| crystal | case | functional | remark | Ru 3d5/2 core-level binding energy (CLBE, Fermi-level reference, aligned to one measured peak) [eV] | Ru 3d5/2 core-level shift with respect to the substrate line [eV] |
|---|---|---|---|---|---|
| Ru(0001) (clean surface) | surface Ru atom (bonded to 9 Ru, and to Cl of the adsorbate; level with the adsorbate-free surface's top heavy atom; one of 4 alike) beside intact adsorbed NbCl5, surface concentration Γ = 0.99 nm⁻² | PBEsol ΔSCF on r2SCAN+rVV10 geometries | its lab check passed, but had no case like this | 279.69 | -0.30 |